Computed values

At the rVV10 level, the titanium molybdenum boride TiMoB4 (P6/mmm, no. 191) shows a density of states within about 0.4 eV of the Fermi level of 0.359 states/eV per atom.

According to HSE06, a Pb-on-Sn substitution (next to 3 Ge and 1 Sn) in tin germanide Sn2Ge3 (Cm, no. 8) (1/12 substitution) has a density of states within about 0.4 eV of the Fermi level of 0.038 states/eV per atom.

At the HSE06 level, intermetallic MgLa2Pt3Sn4 (P-4m2, no. 115) shows a density of states within about 0.4 eV of the Fermi level of 0.316 states/eV per atom.

According to optB88-vdW, TaPt3Se8 (P-3m1) has a density of states within about 0.4 eV of the Fermi level of 0.254 states/eV per atom.

According to revTPSS, intermetallic CaMg3La2Pt4 (C222, no. 21) has a density of states within about 0.4 eV of the Fermi level of 0.521 states/eV per atom.

According to r2SCAN, intermetallic ScPtZn (P-62m, no. 189) has a density of states within about 0.4 eV of the Fermi level of 0.649 states/eV per atom, a shear modulus (Hill average) of 29.05 GPa, a Young's modulus (Hill average) of 81.07 GPa, an elastic constant C11 of 174.2 GPa, an elastic constant C12 of 115.3 GPa and an elastic constant C13 of 115.7 GPa.

According to HSE06, a neutral Si vacancy (site 1 of 4) in HfTiSi4 (Pmma) (48-atom cell) has a density of states within about 0.4 eV of the Fermi level of 0.199 states/eV per atom.

At the PBEsol level, a neutral Mn vacancy (next to 8 Mn) in Mn11Si5 (Pm-3m) (32-atom cell) shows a density of states within about 0.4 eV of the Fermi level of 0.995 states/eV per atom, a spin polarisation near the Fermi level of 6.80 %, a net spin moment of the cell of 21.54 μB and a largest spin moment on one atom of 2.070 μB.

At the GAM level, an As-on-Si substitution in titanium gallium silicide Ti6GaSi (P-6m2, no. 187) (1/6 substitution) shows a density of states within about 0.4 eV of the Fermi level of 0.992 states/eV per atom.

According to r2SCAN, neutral antisite Mo on the Co sublattice (next to 6 Co, 1 Mo, 2 Ni and 3 Ti) in intermetallic Ti2MoCo6Ni3 (R3m, no. 160) (periodic cell with 36 atoms) has a density of states within about 0.4 eV of the Fermi level of 0.910 states/eV per atom.

At the HSE06 level, a La-on-Ba substitution in barium silver phosphide BaAg6P2 (P4/mmm, no. 123) (1/4 substitution) shows a density of states within about 0.4 eV of the Fermi level of 0.252 states/eV per atom.

According to r2SCAN, neutral H in an interstitial position in TiHf5C5N (P2/m, no. 10) (periodic cell with 24 atoms) has a density of states within about 0.4 eV of the Fermi level of 0.162 states/eV per atom.